1. Be2HgZnS4 (Cm): GGA-PBEsol (remark: without LO-TO splitting) maximum zone-center phonon frequency (no LO-TO splitting) 579 cm-1